We ran optB88-vdW//r2SCAN+rVV10 on WCl5 adsorbed on a full inhibitor layer of acetic acid (bound by AcOH + NH2* → C2H3O2* + NH3; 4.3 per nm²), less one molecule per cell, on a-Si3N4 slab terminated by NH2 (4.3 nm⁻²) and NH (4.3 nm⁻²) (1.16 nm² cell) (remark: not checked against measurements; one patch of a glass that a learned potential made; the slab has a lower form) and found that its E_ads of the molecule (negative = bound) is -1.33 eV.
We ran HSE06-D3(BJ)//r2SCAN+rVV10 on dimethylbis(methylcyclopentadienyl)hafnium adsorbed on a full inhibitor layer of bis(dimethylamino)dimethylsilane (bound by SiMe2(NMe2)2 + H* → SiC4H12N* + C2H7N; 2.1 per nm²), less one molecule per cell, on amorphous SiO2 with 4.1 OH per nm² (1.45 nm² cell) (remark: not checked against measurements; one patch of a glass that a learned potential made; the reference layer relaxed to a lower form; the slab has a lower form) and found that its E_ads of the molecule (negative = bound) is -1.02 eV.
When H2O adsorbed on a full inhibitor layer of butanethiol (bound by BuSH → C4H9* + S* + ½ H2; 2.7 per nm²) on W(110) (clean surface) (1.48 nm² cell) is calculated with rev-vdW-DF2//r2SCAN+rVV10 (remark: r2SCAN+rVV10 missed its lab check on layers' densities and losses; includes a rearrangement of the surface), the E_ads of the molecule (negative = bound) is -0.45 eV.
We ran optB88-vdW//r2SCAN+rVV10 on bis(cyclopentadienyl)dihydridomolybdenum adsorbed on a full inhibitor layer of acetylacetone (enol) (bound by Hacac → C5H7O2* + ½ H2; 3.3 per nm²), less one molecule per cell, on Mo(110) (clean surface) (1.54 nm² cell) (remark: not checked against measurements) and found that its E_ads of the molecule (negative = bound) is -0.93 eV.
When (cyclopentadienyl)tris(dimethylamido)hafnium adsorbed on a full inhibitor layer of butanethiol (bound by BuSH + OH* → C4H9S* + H2O; 3.3 per nm²), less one molecule per cell, on a-HfO2 with a surface OH coverage of 6.7 per nm² (1.19 nm² cell) is calculated with optB88-vdW//r2SCAN+rVV10 (remark: not checked against measurements; one patch of a glass that a learned potential made), the E_ads of the molecule (negative = bound) is -1.08 eV.
We ran optB88-vdW//r2SCAN+rVV10 on tricarbonyl(trimethylenemethane)ruthenium adsorbed on a full inhibitor layer of trimethoxy(propyl)silane (bound by Si(nPr)(OMe)3 → SiC6H15O3* + ½ H2; 1.9 per nm²), less one molecule per cell, on bare Ru(0001) (1.57 nm² cell) (remark: not checked against measurements) and found that its E_ads of the molecule (negative = bound) is -0.91 eV.
We ran rev-vdW-DF2//r2SCAN+rVV10 on (cyclopentadienyl)tris(dimethylamido)hafnium adsorbed on TiN (100), bare (1.16 nm² cell) (remark: not checked against measurements; crowded by its periodic images) and found that its E_ads of the molecule (negative = bound) is -1.65 eV.